formula, symmetry, case, method, remark, M_tot per cell [μ_B], maximum spin magnetic moment on a single atom [μ_B]
wolframite TaInO4, -, "Zn_In center, 1 out of 4", r²SCAN, -, 1, 0.123
Ga5TiIn3Sb9, "Cc, no. 9", widely separated impurity pair, optPBE-vdW, "doubtful: the moment doesn't fit the electron count, so bands are partly filled on this k-mesh", 1.75, 0.726